Calculated properties

Bis(diethylamino)silane adsorbed on bare Ru(0001) surface (cell footprint 1.57 nm²) was studied in r2SCAN+rVV10, where its energy of molecular adsorption, with negative values meaning bound equals -1.57 eV.

Within rev-vdW-DF2//r2SCAN+rVV10, tetrakis(tert-butoxo)hafnium adsorbed on a full inhibitor layer of acetylacetone (enol) (bound by Hacac + NH2* → C5H7O2* + NH3; 3.4 per nm²), less one molecule per cell, on amorphous Si3N4 with surface densities of 4.3 NH2 and 4.3 NH per nm² (cell footprint 1.16 nm²) (remark: not checked against measurements; crowded by its periodic images; one patch of a glass that a learned potential made; the slab has a lower form) is found to have an energy of molecular adsorption, with negative values meaning bound of -1.20 eV.

Within r2SCAN+rVV10, MoO2Cl2 adsorbed on a full inhibitor layer of acetic acid (bound by AcOH + OH* → C2H3O2* + H2O; 0.7 per nm²) on methylated amorphous SiO2 (a model of SiOCH), with 2.8 Si-CH3 and 1.4 OH per nm² (1.45 nm² cell) (remark: not checked against measurements; one patch of a glass that a learned potential made; the slab may have a lower form) is found to have an energy of molecular adsorption, with negative values meaning bound of -0.57 eV.

MoO2Cl2 adsorbed on a full inhibitor layer of isopropanol (bound by iPrOH + OH* → C3H7O* + H2O; 3.6 per nm²) on amorphous Al2O3 with 7.2 OH per 100 Å² of surface (cell footprint 1.11 nm²) was studied in rev-vdW-DF2//r2SCAN+rVV10 (remark: not checked against measurements; one patch of a glass that a learned potential made; the slab has a lower form), where its energy of molecular adsorption, with negative values meaning bound equals -0.31 eV.

Within rev-vdW-DF2//r2SCAN+rVV10, MoCl5 adsorbed on a full inhibitor layer of trimethoxy(propyl)silane (bound by Si(nPr)(OMe)3 → SiC5H13O2* + CH2O* + ½ H2; 2.0 per nm²) on bare W(110) surface (cell footprint 1.48 nm²) (remark: not checked against measurements; the reference layer relaxed to a lower form) is found to have an energy of molecular adsorption, with negative values meaning bound of -2.38 eV.

Within ωB97M-V//r2SCAN+rVV10, tricarbonyl(trimethylenemethane)ruthenium adsorbed on a full inhibitor layer of trimethoxy(propyl)silane (bound by Si(nPr)(OMe)3 + H* → SiC5H13O2* + CH4O; 2.5 per nm²) on amorphous HfO2 with 6.7 OH per 100 Å² of surface (cell footprint 1.19 nm²) (remark: not checked against measurements; one patch of a glass that a learned potential made) is found to have an energy of molecular adsorption, with negative values meaning bound of -0.59 eV.

RuO4 adsorbed on a full inhibitor layer of pivalic acid (bound by tBuCOOH → C5H9O2* + ½ H2; 3.4 per nm²), less one molecule per cell, on bare Cu(111) surface (cell footprint 1.48 nm²) was studied in r2SCAN+rVV10 (remark: not checked against measurements; the inhibitors move aside, over an unknown barrier), where its energy of molecular adsorption, with negative values meaning bound equals -4.10 eV.

Mo(CO)6 adsorbed on a full inhibitor layer of 1,2,4-triazole (bound by triazole → C2H3N3*; 2.6 per nm²) on bare Mo(110) surface (cell footprint 1.54 nm²) was studied in optB88-vdW//r2SCAN+rVV10 (remark: not checked against measurements), where its energy of molecular adsorption, with negative values meaning bound equals -0.68 eV.